Formula; Space group; System; Theory; Spin density integrated over the atom's Voronoi cell [electrons]; s-orbital spin population in the atom's PAW sphere [electrons]; p-orbital spin population in the atom's PAW sphere [electrons]; N_d↑ − N_d↓ in the atom's PAW sphere [electrons]
diamond cubic silicon; No. 227; (Au_Si–N_Si) defect complex, charge -1, spin 1/2, about Cs symmetry, nucleus: Au with 3 Si at 2.36 to 2.38 Å, part of the defect and with the most spin; HSE06; 0.208; -0.004; 0.086; 0.052